- Si2N2O (Cmc21), Cr on Si's site, charge -2, spin 2, about C1 symmetry, nucleus: Cr with 1 O at 1.90 Å and 3 N at 1.97 to 2.10 Å, part of the defect and with the most spin: PBEsol on HSE06 geometries (remark: transition-metal guests' couplings missed their lab check; the orbital term is left out, and may be large) ⁵³Cr isotropic hyperfine parameter a 19.6 MHz, ⁵³Cr dipolar hyperfine coupling A_dip (A∥ = A_iso + 2A_dip) -4.59 MHz